Simulation summary

Task: estimate the DFT-PBEsol result for B4 MgSe ((11-20) biaxial strain, ε = +0.75%).
Answer: strain-induced change in total energy 0.579 meV/atom and mean in-plane stress σ<sub>∥</sub> (positive = tensile) 0.478 GPa

In the lab, PtS (tetragonal, B17, P42/mmc) shows a band gap of 0.64 eV (polycrystal, thermal gap, p-type).
Q: What does HISS+SOC give for tetragonal PtS (P4<sub>2</sub>/m) ((001) biaxial strain, ε = +0.75%)?
A: The calculated E<sub>g</sub> (direct) is 1.875 eV, the strain-induced change in total energy is 1.661 meV/atom and the mean in-plane stress σ<sub>∥</sub> (positive = tensile) is 2.080 GPa.